DFT results

crystal, space group, method, result
CdSiAsP, I212121, DD-RSH-CAM with spin-orbit coupling, calculated bandgap energy 1.82 eV
Ac₄GeSe₃, No. 139, r²SCAN, ΔH_f -1.93 eV/atom
WC-type NbN, -, r²SCAN, luminous transmittance in daylight (10 nm film) 28 %; −ε′/ε″ (532 nm) 0.00; spectral reflectance at 532 nm 44 %; reflectance contrast between polarisations at 532 nm 7 points
MgGaO(BO₃), No. 62, HSE06, calculated bandgap energy 5.29 eV